La1 Sc4 in I4/m, #87 by DFT-HSE06 => theoretical band gap 0.0 eV
Co1 Ge1 Mn2 in F-43m, #216, -2% biaxial strain in the (001) plane by DFT-HSE06 => theoretical band gap 0.0 eV
Fr2 S2 Se1 in Cmc2_1, #36 by DFT-r2SCAN => formation energy -1.0 eV/atom
Pd1 Sb3 Zr2 in P-4m2, #115 by AM05 => density of states within about 0.2 eV of the Fermi level 0.542 states/eV per atom
Se2 Te1 Zn3 in P3m1, #156 by DFT-r2SCAN => volume 25 Å³/atom
BiPTe2I2 in Pm by PET-OMat-S+D3(BJ) (machine-learned potential) (remark: without LO-TO splitting) => highest zone-center phonon 274 cm-1
Al6 As1 N1 P4 in P3m1, #156 by DFT-PBEsol => elastic constant C33 188.7 GPa, elastic constant C44 38.14 GPa, Poisson's ratio (Hill average) 0.319, Vickers hardness (empirical estimate) 5.622 GPa, longitudinal speed of sound in a polycrystal 7.173 km/s, transverse speed of sound in a polycrystal 3.700 km/s
Ca1 S5 Sr4 in I4/mmm, #139 by WC => volume 26 Å³/atom
Mg5CdO6 in P4/mmm by MACE-MPA-0 (machine-learned potential) => formation energy -2.5 eV/atom
ZrCo2P2 in P-3m1, +3% uniaxial strain along [11-20], other dimensions held by DFT-HSE06 (remark: without LO-TO splitting) => highest zone-center phonon 415 cm-1
In3 S2 Se2 in C2/m, #12 by DFT-PBEsol => volume 23 Å³/atom
chalcopyrite ZnSnAs2 in I-42d, #122 by PET-OMat-S+D3(BJ) (machine-learned potential) => lowest optical phonon at the zone centre (negative if imaginary) 52.31 cm⁻¹
Cu1 Ga1 La2 in Pmm2, #25 by mBEEF => volume 24 Å³/atom
Ac1 Na1 Te2 in R-3m, #166 by DFT-r2SCAN => volume 37 Å³/atom
In1 P1 S1 Se3 in P1, #1 by DFT-PBEsol => hole mass (harmonic mean over directions) 0.651 m_e, shear modulus (Hill average) 11.53 GPa, Young's modulus (Hill average) 29.14 GPa, Poisson's ratio (Hill average) 0.264, longitudinal speed of sound in a polycrystal 2.873 km/s
Nb1 Rh5 in Cmmm, #65, +1.2% biaxial strain in the (001) plane by DFT-r2SCAN => lattice constant a 3.896 Å, lattice constant b 11.64 Å, lattice constant c 3.821 Å, density 11.64 g/cm³, mean distance to the nearest neighbour 2.706 Å, shortest distance from Nb to its first shell of neighbours 2.716 Å